Mg3(BO3)2 [R-3c, rhombohedral] was studied in r2SCAN shifted to the HSE06 gap, where its optical absorption edge at 1 μm⁻¹ (direct transitions only) equals 6.90 eV, its theoretical absorption threshold measured from the band-gap energy equals 0.95 eV, its optical absorption edge at 10 μm⁻¹ (direct transitions only) equals 7.47 eV, its direct optical absorption coefficient α at λ = 589 nm equals 0.00 per μm and its theoretical maximum power conversion efficiency of a 0.5 μm thick solar cell from direct absorption equals 0.0 %.